Simulation summary

## tetragonal BaSrPCl in P4/mmm
DFT-r2SCAN results
ΔEf: -1.88 eV atom⁻¹

## trigonal GeBiGa3Te7 in P3m1
rVV10 results
ΔEf: -0.14 eV atom⁻¹

## trigonal PtMoSe3Te in P3m1
SCAN results
remark: doubtful: it includes the strain energy of another functional's geometry
ΔEf: -0.30 eV atom⁻¹

## NaAlMo2O8 in P2
SCAN results
remark: doubtful: it includes the strain energy of another functional's geometry
ΔEf: -2.41 eV atom⁻¹

## orthorhombic TaNb2P3 in Immm
DFT-PBE results
ΔEf: -0.58 eV atom⁻¹

## rhombohedral ordered Sr0.5Ca0.5S0.5Te0.5 in R3m
revTPSS results
ΔEf: -1.99 eV atom⁻¹

## rhombohedral InScO3 in R32
DFT (LDA) results
ΔEf: -2.95 eV atom⁻¹

## cubic ordered Cd0.5Zn0.5In2O4 in F-43m
PBE+D3 results
remark: doubtful: it includes the strain energy of another functional's geometry
ΔEf: -1.56 eV atom⁻¹

## tetragonal La2TiFeO6 in P4/mmm
DFT-PBEsol results
remark: doubtful: it includes the strain energy of another functional's geometry
ΔEf: -2.91 eV atom⁻¹

## HfZrNbN3 in I4mm
DFT-PBE results
ΔEf: -1.52 eV atom⁻¹

## monoclinic HfSi5N8 in Pm
DFT-r2SCAN results
remark: doubtful: it includes the strain energy of another functional's geometry
ΔEf: -1.22 eV atom⁻¹

## hexagonal ordered CrP0.5Sb0.5 in P-6m2
DFT-PBE results
remark: not the ground state
ΔEf: -0.07 eV atom⁻¹

## trigonal SnCd2Zn3O6 in P3m1
DFT (LDA) results
remark: doubtful: it includes the strain energy of another functional's geometry
ΔEf: -1.32 eV atom⁻¹

## Nb4CS3 in P3m1
DFT (LDA) results
ΔEf: -0.92 eV atom⁻¹

## tetragonal ordered ZnS0.5Se0.5 in P-4m2
PBEsol+D3(BJ) results
ΔEf: -0.73 eV atom⁻¹

## orthorhombic CoPdB in Ima2
BLYP results
ΔEf: 0.05 eV atom⁻¹